First-principles data

According to DFT (r2SCAN), rhombohedral LaInO3 (11-20) [R-3] has a surface energy of 0.94 J m⁻².
At the DFT (r2SCAN) level, trirutile MgTa2O6 (110) shows a surface energy of 1.05 J m⁻².
According to DFT (r2SCAN), tetragonal YNi2Si2 (104) [I4/mmm] (non-spin-polarized) has a surface energy of 1.72 J m⁻².
At the DFT (r2SCAN) level, cubic La4Sn3 (310) [I-43d] shows a surface energy of 0.95 J m⁻².